Calculated properties

According to r2SCAN+rVV10, a freestanding Hf0.5Zr0.5O2 membrane with (001) faces and 4 cation layers, derived from the polar oIII polymorph (Pca2_1) (P_s along c, interleaved Hf and Zr atomic layers, double-sided H2O adsorption, 2 per side per 26 Å² cell) (remark: the same calculation in HSE06 missed its lab check; it may have no barrier to the lower form; sensitive to the arrangement of H; only metastable; the k-mesh can miss a band edge) has an ionization energy from the bulk VBM at the positive polar surface of 4.80 eV and an ionization energy (IE) from the bulk VBM at the face with negative polarization charge of 5.37 eV.